First-principles data

compound  space group  system  method  remark  result
SnGeSe2  -  sheet, +1.5% biaxial strain in its plane  DFT-LDA  -  energy relative to the unstrained cell 3.379 meV/atom; mean in-plane stress, positive in tension 1.677 N/m
WMoN2  No. 51  ε_[010] = +3%, uniaxial  SevenNet-l3i5 (machine-learned potential)  -  energy relative to the unstrained cell 8.628 meV/atom; uniaxial stress, positive in tension 8.602 GPa
wurtzite silicon carbide  -  under biaxial strain of +2% in the (0001) plane  DFT (PBE)  -  energy relative to the unstrained cell 14.32 meV/atom; mean in-plane stress, positive in tension 10.75 GPa
CdZn3S2Se2  P3m1  -3.6% biaxial strain in the (0001) plane, other dimensions held  SevenNet-l3i5 (machine-learned potential)  -  energy relative to the unstrained cell 26.50 meV/atom; mean in-plane stress, positive in tension -5.487 GPa
MoPt  P-6m2  -3% biaxial strain in the (0001) plane, other dimensions held  PET-OMat-S (machine-learned potential)  -  energy relative to the unstrained cell 50.69 meV/atom; mean in-plane stress, positive in tension -19.00 GPa
scheelite strontium tungstate  -  under biaxial strain of -4.5% in the (001) plane  DFT (r2SCAN)  doubtful  energy relative to the unstrained cell 33.29 meV/atom
Cd5HgZn2Se8  P3m1  +1% uniaxial strain along [0001]  Stillinger-Weber (force field)  -  energy relative to the unstrained cell 0.648 meV/atom; uniaxial stress, positive in tension 0.778 GPa
TiTa8AlC6  No. 187  under biaxial strain of -1.2% in the (0001) plane  MACE-MPA-0 (machine-learned potential)  -  energy relative to the unstrained cell 6.069 meV/atom; mean in-plane stress, positive in tension -6.442 GPa
FeB  Pnma  -1.5% biaxial strain in the (001) plane  MACE-MPA-0 (machine-learned potential)  -  energy relative to the unstrained cell 5.542 meV/atom; mean in-plane stress, positive in tension -7.830 GPa
In3Al4P3As4  R3m  +1.6% uniaxial strain along [0001], other dimensions held  PET-OMat-S (machine-learned potential)  -  energy relative to the unstrained cell 2.469 meV/atom; uniaxial stress, positive in tension 1.968 GPa
AgCuHgI4  No. 16  +2% biaxial strain in (001), no Poisson relaxation  PET-MAD-S 1.6 (machine-learned potential)  -  energy relative to the unstrained cell 3.510 meV/atom; mean in-plane stress, positive in tension 0.756 GPa
GeSi7  P-43m  +2% uniaxial strain along [111], other dimensions held  Tersoff (force field)  -  energy relative to the unstrained cell 4.637 meV/atom; uniaxial stress, positive in tension 3.608 GPa
Ti3Co3Ge2Si  No. 174  under biaxial strain of +1.5% in the (10-10) plane  PET-OMat-S (machine-learned potential)  -  energy relative to the unstrained cell 4.932 meV/atom; mean in-plane stress, positive in tension 3.882 GPa
Cs3KRb2Cl3Br3  Cmm2  +3.6% biaxial strain in the (010) plane, other dimensions held  DFT (PBE)  -  energy relative to the unstrained cell 7.876 meV/atom; mean in-plane stress, positive in tension 0.933 GPa
InPO4 (indium phosphate)  No. 152  [1-100]–[11-20] shear strain: +4.5%  DFT (PBEsol)  -  energy relative to the unstrained cell 0.648 meV/atom; shear stress 0.337 GPa
ZnCdSeTe  No. 156  under biaxial strain of -1% in the (11-20) plane  Stillinger-Weber (force field)  -  energy relative to the unstrained cell 1.731 meV/atom; mean in-plane stress, positive in tension -0.997 GPa